Calculations on Al4Ta3NbO16 [C2] with MACE-MPA-0 (machine-learned potential) yield a Voigt–Reuss–Hill shear modulus of 82.87 GPa, a Hill-averaged Young's modulus of 217.7 GPa, a Poisson's ratio (Voigt–Reuss–Hill average) of 0.314, a vL (polycrystal) of 6.789 km s⁻¹, a polycrystalline transverse sound velocity of 3.537 km s⁻¹ and a Debye temperature ΘD from the average sound velocity of 539.1 K.
Calculations on La3Rh2ZnGa2 [Imm2] with PET-OMat-S (machine-learned potential) yield a Voigt–Reuss–Hill shear modulus of 13.60 GPa, a Hill-averaged Young's modulus of 37.59 GPa, an ω_max(Γ) of the simulation cell of 166.9 cm-1, a relative energy vs. Amm2 ordering of -2.799 meV atom⁻¹, a Poisson's ratio (Voigt–Reuss–Hill average) of 0.382 and a vL (polycrystal) of 3.129 km s⁻¹.
Calculations on SrHg2P2 [P-3m1] with PET-MAD-S 1.6 (machine-learned potential) yield a Voigt–Reuss–Hill shear modulus of 25.00 GPa, a Hill-averaged Young's modulus of 64.97 GPa, an elastic stiffness constant C11 of 116.7 GPa, an elastic stiffness constant C12 of 36.36 GPa, an elastic stiffness constant C13 of 32.20 GPa and an elastic stiffness constant C33 of 67.95 GPa.
With PET-OMat-S (machine-learned potential), we obtain for NbPd2CoSi4 [Pm] a Voigt–Reuss–Hill shear modulus of 52.37 GPa, a Hill-averaged Young's modulus of 139.7 GPa, a Poisson's ratio (Voigt–Reuss–Hill average) of 0.334, a vL (polycrystal) of 5.516 km s⁻¹, a polycrystalline transverse sound velocity of 2.754 km s⁻¹ and a Debye temperature ΘD from the average sound velocity of 378.7 K.
With SevenNet-l3i5 (machine-learned potential), we obtain for PdNi4 [C2/m] a Voigt–Reuss–Hill shear modulus of 59.77 GPa, a Hill-averaged Young's modulus of 162.3 GPa, a Poisson's ratio (Voigt–Reuss–Hill average) of 0.358, a vL (polycrystal) of 5.323 km s⁻¹, a polycrystalline transverse sound velocity of 2.504 km s⁻¹ and a Debye temperature ΘD from the average sound velocity of 367.6 K.
Calculations on KLaSiSe2S2 [P2_1] with MACE-MPA-0 (machine-learned potential) yield a Voigt–Reuss–Hill shear modulus of 10.03 GPa, a Hill-averaged Young's modulus of 25.59 GPa, a Poisson's ratio (Voigt–Reuss–Hill average) of 0.276, a vL (polycrystal) of 3.038 km s⁻¹, a polycrystalline transverse sound velocity of 1.691 km s⁻¹ and a Debye temperature ΘD from the average sound velocity of 182.6 K.
Calculations on Ga3PAsSb [P3m1] with PET-OMat-S (machine-learned potential) yield a Voigt–Reuss–Hill shear modulus of 33.67 GPa, a Hill-averaged Young's modulus of 83.93 GPa, an elastic stiffness constant C11 of 102.4 GPa, an elastic stiffness constant C12 of 31.11 GPa, an elastic stiffness constant C13 of 29.11 GPa and an elastic stiffness constant C33 of 112.8 GPa.
Calculations on Ag5Ge [Amm2] with PET-MAD-S 1.6 (machine-learned potential) yield a Voigt–Reuss–Hill shear modulus of 19.14 GPa, a Hill-averaged Young's modulus of 53.52 GPa, a Poisson's ratio (Voigt–Reuss–Hill average) of 0.398, a vL (polycrystal) of 3.405 km s⁻¹, a polycrystalline transverse sound velocity of 1.403 km s⁻¹ and a Debye temperature ΘD from the average sound velocity of 182.4 K.
Calculations on Mn2Fe5Co3 [P2/m] with MEAM (force field) yield a Voigt–Reuss–Hill shear modulus of 63.63 GPa, a Hill-averaged Young's modulus of 172.0 GPa, a Poisson's ratio (Voigt–Reuss–Hill average) of 0.351, a vL (polycrystal) of 5.888 km s⁻¹, a polycrystalline transverse sound velocity of 2.818 km s⁻¹ and a Debye temperature ΘD from the average sound velocity of 415.3 K.
With PET-OMat-S (machine-learned potential), we obtain for Mo2RuTe4 [P-1] a Voigt–Reuss–Hill shear modulus of 23.62 GPa, a Hill-averaged Young's modulus of 59.20 GPa, a Poisson's ratio (Voigt–Reuss–Hill average) of 0.253, a vL (polycrystal) of 3.109 km s⁻¹, a polycrystalline transverse sound velocity of 1.787 km s⁻¹ and a Debye temperature ΘD from the average sound velocity of 200.1 K.
With vdW-DF-cx, we obtain for cinnabar (HgS) [P3221] a Voigt–Reuss–Hill shear modulus of 21.55 GPa, a Hill-averaged Young's modulus of 56.81 GPa, an elastic stiffness constant C33 of 84.42 GPa and an elastic stiffness constant C44 of 27.62 GPa. As measured, HgS (P3221) has a C33 of 50.92 GPa (cinnabar, single crystal) and a C44 of 21.4 GPa (α (cinnabar), single crystal, constant electric field).
Calculations on Au2HgSiSe4 [Pmn2_1] with PET-OMAD-S (machine-learned potential) yield a Voigt–Reuss–Hill shear modulus of 11.57 GPa, a Hill-averaged Young's modulus of 31.31 GPa, a Poisson's ratio (Voigt–Reuss–Hill average) of 0.353, a vL (polycrystal) of 2.532 km s⁻¹, a polycrystalline transverse sound velocity of 1.206 km s⁻¹ and a Debye temperature ΘD from the average sound velocity of 139.1 K.
Calculations on LuBiK2F8 [P4/mmm] with SevenNet-0 (machine-learned potential) yield a Voigt–Reuss–Hill shear modulus of 28.80 GPa, a Hill-averaged Young's modulus of 74.47 GPa, an elastic stiffness constant C11 of 117.0 GPa, an elastic stiffness constant C12 of 48.71 GPa, an elastic stiffness constant C13 of 30.00 GPa and an elastic stiffness constant C33 of 95.23 GPa.
Calculations on TiGa12 [Im-3] with PET-OMat-S (machine-learned potential) yield a Voigt–Reuss–Hill shear modulus of 11.01 GPa, a Hill-averaged Young's modulus of 31.01 GPa, an elastic stiffness constant C11 of 68.51 GPa, an elastic stiffness constant C12 of 49.86 GPa, an elastic stiffness constant C44 of 12.31 GPa and a Poisson's ratio (Voigt–Reuss–Hill average) of 0.408.
Calculations on Pd2PTe3 [P-3m1] with MACE-MPA-0 (machine-learned potential) yield a Voigt–Reuss–Hill shear modulus of 13.34 GPa, a Hill-averaged Young's modulus of 35.14 GPa, an elastic stiffness constant C11 of 76.64 GPa, an elastic stiffness constant C12 of 48.87 GPa, an elastic stiffness constant C13 of 16.25 GPa and an elastic stiffness constant C33 of 28.14 GPa.
Calculations on Ga5Al2P3Sb4 [R3m] with MACE-MPA-0 (machine-learned potential) yield a Voigt–Reuss–Hill shear modulus of 28.84 GPa, a Hill-averaged Young's modulus of 74.43 GPa, an elastic stiffness constant C11 of 101.5 GPa, an elastic stiffness constant C12 of 39.46 GPa, an elastic stiffness constant C13 of 33.44 GPa and an elastic stiffness constant C33 of 117.8 GPa.
Calculations on Al2NP [Cm] with PET-OMat-S (machine-learned potential) yield a Voigt–Reuss–Hill shear modulus of 66.08 GPa, a Hill-averaged Young's modulus of 167.3 GPa, a Poisson's ratio (Voigt–Reuss–Hill average) of 0.266, an empirical Vickers hardness estimate of 9.979 GPa, a vL (polycrystal) of 8.702 km s⁻¹ and a polycrystalline transverse sound velocity of 4.916 km s⁻¹.
With PET-OMat-S (machine-learned potential), we obtain for Pt6CdAl [P4/mmm] a Voigt–Reuss–Hill shear modulus of 52.43 GPa, a Hill-averaged Young's modulus of 144.2 GPa, an elastic stiffness constant C11 of 227.9 GPa, an elastic stiffness constant C12 of 176.1 GPa, an elastic stiffness constant C13 of 171.1 GPa and an elastic stiffness constant C33 of 245.6 GPa.
Calculations on YHfPt2 [P4/mmm] with MACE-MPA-0 (machine-learned potential) yield a Voigt–Reuss–Hill shear modulus of 27.93 GPa, a Hill-averaged Young's modulus of 77.76 GPa, an elastic stiffness constant C11 of 174.1 GPa, an elastic stiffness constant C12 of 111.7 GPa, an elastic stiffness constant C13 of 85.56 GPa and an elastic stiffness constant C33 of 170.4 GPa.
Calculations on Ga3PAs2 [I-4m2] with GFN1-xTB (tight binding) yield a Voigt–Reuss–Hill shear modulus of 31.87 GPa, a Hill-averaged Young's modulus of 81.32 GPa, an elastic stiffness constant C11 of 108.5 GPa, an elastic stiffness constant C12 of 27.83 GPa, an elastic stiffness constant C13 of 45.29 GPa and an elastic stiffness constant C33 of 90.10 GPa.
With MACE-MPA-0 (machine-learned potential), we obtain for Ti2Pd5Cu [I4/mmm] a Voigt–Reuss–Hill shear modulus of 81.22 GPa, a Hill-averaged Young's modulus of 211.5 GPa, an elastic stiffness constant C11 of 314.9 GPa, an elastic stiffness constant C12 of 94.30 GPa, an elastic stiffness constant C13 of 132.6 GPa and an elastic stiffness constant C33 of 257.2 GPa.
Calculations on CdMg5Se6 [P3m1] with r²SCAN yield a Voigt–Reuss–Hill shear modulus of 17.40 GPa, a Hill-averaged Young's modulus of 46.84 GPa, an elastic stiffness constant C11 of 79.36 GPa, an elastic stiffness constant C12 of 38.80 GPa and an elastic stiffness constant C13 of 33.48 GPa.
With r²SCAN, we obtain for distorted-rutile NbO2 [I4_1/a] a Voigt–Reuss–Hill shear modulus of 91.43 GPa, a Hill-averaged Young's modulus of 243.2 GPa, an elastic stiffness constant C11 of 396.3 GPa, an elastic stiffness constant C12 of 125.9 GPa and an elastic stiffness constant C13 of 176.8 GPa. In the lab, it shows a shear modulus of 97.19 GPa (tetragonal, 296 K, Hill average from single-crystal constants, ultrasonic pulse), a C11 of 433 GPa (single crystal, 293 K), a C12 of 93 GPa (single crystal, 293 K) and a C13 of 171 GPa (low-temperature phase (distorted rutile), at low temperature).
With PET-OMat-S (machine-learned potential), we obtain for ordered Hg0.5Cd0.5S0.5Se0.5 [P3m1] a Voigt–Reuss–Hill shear modulus of 15.58 GPa, a Hill-averaged Young's modulus of 42.02 GPa, an elastic stiffness constant C11 of 67.83 GPa, an elastic stiffness constant C12 of 38.41 GPa, an elastic stiffness constant C13 of 31.03 GPa and an elastic stiffness constant C33 of 78.96 GPa.
With PET-OMat-S (machine-learned potential), we obtain for Au6InSn [Cmmm] a Voigt–Reuss–Hill shear modulus of 16.92 GPa, a Hill-averaged Young's modulus of 47.85 GPa, a Poisson's ratio (Voigt–Reuss–Hill average) of 0.413, a vL (polycrystal) of 2.782 km s⁻¹, a polycrystalline transverse sound velocity of 1.069 km s⁻¹ and a Debye temperature ΘD from the average sound velocity of 133.3 K.
Calculations on ordered Hg0.5Zn0.5Se [P6_3mc] with Stillinger-Weber (force field) yield a Voigt–Reuss–Hill shear modulus of 22.44 GPa, a Hill-averaged Young's modulus of 59.75 GPa, an elastic stiffness constant C11 of 100.2 GPa, an elastic stiffness constant C12 of 47.42 GPa, an elastic stiffness constant C13 of 38.57 GPa and an elastic stiffness constant C33 of 84.48 GPa.
With MACE-MPA-0 (machine-learned potential), we obtain for Na2AgAsSeS3 [Cm] a Voigt–Reuss–Hill shear modulus of 9.12 GPa, a Hill-averaged Young's modulus of 24.13 GPa, a Poisson's ratio (Voigt–Reuss–Hill average) of 0.323, a vL (polycrystal) of 3.234 km s⁻¹, a polycrystalline transverse sound velocity of 1.654 km s⁻¹ and a Debye temperature ΘD from the average sound velocity of 188.3 K.
Calculations on Ni2RhAl5 [P2] with SevenNet-l3i5 (machine-learned potential) yield a Voigt–Reuss–Hill shear modulus of 44.26 GPa, a Hill-averaged Young's modulus of 120.7 GPa, a Poisson's ratio (Voigt–Reuss–Hill average) of 0.363, a vL (polycrystal) of 6.159 km s⁻¹, a polycrystalline transverse sound velocity of 2.857 km s⁻¹ and a Debye temperature ΘD from the average sound velocity of 401.4 K.
Calculations on TiMnPdCd [Pmmm] with PET-OMat-S (machine-learned potential) (remark: doubtful: it relaxed to a cell whose proportions differ from the given one's by over 8%) yield a Voigt–Reuss–Hill shear modulus of 41.14 GPa, a Hill-averaged Young's modulus of 106.7 GPa, a Poisson's ratio (Voigt–Reuss–Hill average) of 0.297, a vL (polycrystal) of 4.112 km s⁻¹, a polycrystalline transverse sound velocity of 2.208 km s⁻¹ and a Debye temperature ΘD from the average sound velocity of 292.4 K.
Calculations on Y2Ni3RhB4C2 [C222] with MACE-MPA-0 (machine-learned potential) yield a Voigt–Reuss–Hill shear modulus of 70.90 GPa, a Hill-averaged Young's modulus of 187.0 GPa, a Poisson's ratio (Voigt–Reuss–Hill average) of 0.319, a vL (polycrystal) of 6.441 km s⁻¹, a polycrystalline transverse sound velocity of 3.323 km s⁻¹ and a Debye temperature ΘD from the average sound velocity of 493.7 K.
Calculations on Mg3YLu2Rh2Au [Amm2] with PET-OMat-S (machine-learned potential) yield a Voigt–Reuss–Hill shear modulus of 26.57 GPa, a Hill-averaged Young's modulus of 71.58 GPa, a Poisson's ratio (Voigt–Reuss–Hill average) of 0.347, a vL (polycrystal) of 3.744 km s⁻¹, a polycrystalline transverse sound velocity of 1.813 km s⁻¹ and a Debye temperature ΘD from the average sound velocity of 220.3 K.
Calculations on CdHg2S2Se [R3m] with PBEsol yield a Voigt–Reuss–Hill shear modulus of 15.31 GPa, a Hill-averaged Young's modulus of 42.14 GPa, an elastic stiffness constant C11 of 79.96 GPa, an elastic stiffness constant C12 of 49.38 GPa, an elastic stiffness constant C13 of 40.76 GPa and an elastic stiffness constant C33 of 90.02 GPa.